LiHoSe2 [R-3m, #166], carriers: electrons; a thermal average over PBEsol's bands (fitted to HSE06's); m*_cond (electrons, HSE06 bands) 0.412 m0
Ba2Sn4Te5S [P-3m1, #164], carriers: both; a thermal average over PBEsol's bands (fitted to HSE06's, with spin-orbit coupling); m*_cond (electrons, HSE06 bands) 0.199 m0; HSE06 hole conductivity mass m*_cond 0.169 m0
HgZn2BeSe4 [I-4, #82], carriers: electrons; a thermal average over PBEsol's bands (fitted to HSE06's); m*_cond (electrons, HSE06 bands) 0.151 m0
thorium(IV) phosphide (Th3P4) [I-43d, #220], carriers: electrons; a thermal average over PBEsol's bands (fitted to HSE06's, with spin-orbit coupling); m*_cond (electrons, HSE06 bands) 0.316 m0
GaAlP2 [P-4m2, #115], carriers: electrons; a thermal average over PBEsol's bands (fitted to HSE06's, with spin-orbit coupling); m*_cond (electrons, HSE06 bands) 0.484 m0
barium oxide (BaO) [P63/mmc, #194], carriers: electrons; a thermal average over PBEsol's bands (fitted to HSE06's); m*_cond (electrons, HSE06 bands) 0.428 m0
K2Ge2O3 [I213, #199], carriers: both; a thermal average over PBEsol's bands (fitted to HSE06's, with spin-orbit coupling); m*_cond (electrons, HSE06 bands) 1.225 m0
CdZnSe2 [P3m1], carriers: electrons; a thermal average over PBEsol's bands (fitted to HSE06's); m*_cond (electrons, HSE06 bands) 0.134 m0